DFT results

We ran DFT (PBEsol) on TiGa2 in Cmmm (on the lattice of TiAl2) and found that its average nearest-neighbour interatomic distance is 2.666 Å and its mean bond length between the Ga site and its 12 nearest neighbours is 2.805 Å.
When BiSeI in P21/m (+1% biaxial strain in the (100) plane, other dimensions held) is calculated with r2SCAN+D3(BJ), the average nearest-neighbour interatomic distance is 2.949 Å, the d_min(I–first shell) is 3.249 Å and the first-shell I bond distance (max.) is 3.352 Å.
We ran r2SCAN meta-GGA on Nb3Ni2 in P6_3/mmc (+2.25% shear strain between [11-20] and [0001]) and found that its average nearest-neighbour interatomic distance is 2.476 Å, its d_min(Ni–first shell) is 2.457 Å and its first-shell Ni bond distance (max.) is 2.541 Å.
We ran DFT (PBEsol) on RuIr3 in Pm-3m (on the lattice of ZrIr3) and found that its average nearest-neighbour interatomic distance is 2.783 Å and its mean bond length between the Ru site and its 12 nearest neighbours is 2.783 Å.
We ran r2SCAN meta-GGA on Ta3NbW2Co2 in Pmm2 (on the lattice of Ta3NbW2Ru2) and found that its average nearest-neighbour interatomic distance is 2.753 Å and its mean bond length between the Co site and its 8 nearest neighbours is 2.749 Å.
When Y4Hf3 in I4/mmm (+3% biaxial strain in the (001) plane, other dimensions held) is calculated with r2SCAN meta-GGA, the average nearest-neighbour interatomic distance is 3.302 Å, the d_min(Hf–first shell) is 3.117 Å and the first-shell Hf bond distance (max.) is 3.503 Å.
When V5Ga4 in I4/mmm (on the lattice of V5Al4) is calculated with r2SCAN meta-GGA, the average nearest-neighbour interatomic distance is 2.581 Å and the mean bond length between the Ga site and its 14 nearest neighbours is 2.852 Å.
When Re3FePdNi3 in P4mm (on the lattice of Co3FePdNi3) is calculated with DFT (PBEsol), the average nearest-neighbour interatomic distance is 2.462 Å and the mean bond length between the Re site and its 12 nearest neighbours is 2.523 Å.
When MnNi15 in Pm-3m (on the lattice of MnFe15) is calculated with r2SCAN meta-GGA (remark: doubtful: a control may not isolate what it is meant to, or may not be quite as described), the average nearest-neighbour interatomic distance is 2.444 Å and the mean bond length between the Ni site and its 8 nearest neighbours is 2.468 Å.
We ran DFT (PBEsol) on BeHgZn2Se4 in R3m (on the lattice of BeHgZn2S4) and found that its average nearest-neighbour interatomic distance is 2.266 Å and its mean bond length between the Se site and its 4 nearest neighbours is 2.335 Å.
We ran r2SCAN meta-GGA on L12 Pd3Sn (-3% biaxial strain in the (001) plane, other dimensions held) and found that its average nearest-neighbour interatomic distance is 2.745 Å, its d_min(Sn–first shell) is 2.745 Å and its first-shell Sn bond distance (max.) is 2.788 Å.
We ran r2SCAN meta-GGA on V6RhGa in Pm-3 (-2.25% biaxial strain in the (110) plane, other dimensions held) and found that its average nearest-neighbour interatomic distance is 2.390 Å, its d_min(Ga–first shell) is 2.609 Å and its first-shell Ga bond distance (max.) is 2.646 Å.
When 2H-WTe2 in P63/mmc (on the lattice of ReTe2) is calculated with r2SCAN+rVV10, the average nearest-neighbour interatomic distance is 2.750 Å and the mean bond length between the W site and its 6 nearest neighbours is 2.750 Å.
When AlB2-type chromium diboride in P6/mmm (+2% biaxial strain in the (0001) plane, other dimensions held) is calculated with DFT (PBEsol), the average nearest-neighbour interatomic distance is 1.918 Å, the d_min(Cr–first shell) is 2.276 Å and the first-shell Cr bond distance (max.) is 2.276 Å.
We ran DFT (PBEsol) on MoCo4Pt in F-43m (+3% biaxial strain in the (001) plane, other dimensions held) (remark: doubtful) and found that its average nearest-neighbour interatomic distance is 2.467 Å, its d_min(Mo–first shell) is 2.716 Å and its first-shell Mo bond distance (max.) is 2.882 Å.
We ran r2SCAN+D3(BJ) on Sc2In4Te3S5 in Pm (+1.5% shear strain between [100] and [010]) and found that its average nearest-neighbour interatomic distance is 2.570 Å, its d_min(Sc–first shell) is 2.501 Å and its first-shell Sc bond distance (max.) is 2.997 Å.
When ZnSiS in P3m1 (on the lattice of HgSiS) is calculated with rev-vdW-DF2, the average nearest-neighbour interatomic distance is 2.508 Å and the mean bond length between the Zn site and its 12 nearest neighbours is 3.364 Å.
We ran HSE06 hybrid DFT on Y3TaO7 in Cmcm (+6.75% shear strain between [001] and [100]) and found that its average nearest-neighbour interatomic distance is 2.085 Å, its d_min(O–first shell) is 1.964 Å and its first-shell O bond distance (max.) is 2.360 Å.
We ran DFT (PBEsol) on Pt3Fe2Co in Pm (on the lattice of Mn3Fe2Co) and found that its average nearest-neighbour interatomic distance is 2.368 Å and its average distance from the Pt site to the atoms in its nearest-neighbour shell is 2.566 Å.
We ran DFT (PBEsol) on Pd2AgGe in P4/mmm (on the lattice of Pd2AgSn) and found that its average nearest-neighbour interatomic distance is 2.809 Å and its mean bond length between the Ge site and its 12 nearest neighbours is 2.854 Å.
When Au2Mo2O7 in P-1 (on the lattice of Ag2Mo2O7) is calculated with DFT (PBEsol), the average nearest-neighbour interatomic distance is 1.847 Å and the average distance from the Au site to the atoms in its nearest-neighbour shell is 2.384 Å.
When cubic potassium tantalate (+2.25% shear strain between [110] and [001]) is calculated with HSE06 hybrid DFT, the average nearest-neighbour interatomic distance is 2.155 Å, the d_min(Ta–first shell) is 1.994 Å and the first-shell Ta bond distance (max.) is 1.994 Å.
We ran r2SCAN meta-GGA on ScSi2 (scandium disilicide) in Cmcm (+3% shear strain between [010] and [100]) and found that its average nearest-neighbour interatomic distance is 2.562 Å, its d_min(Sc–first shell) is 2.720 Å and its first-shell Sc bond distance (max.) is 2.969 Å.
We ran HSE06 hybrid DFT on Al3BAs3Sb in Amm2 (-3% uniaxial strain along [001], other dimensions held) and found that its average nearest-neighbour interatomic distance is 2.279 Å, its d_min(Sb–first shell) is 2.339 Å and its first-shell Sb bond distance (max.) is 2.617 Å.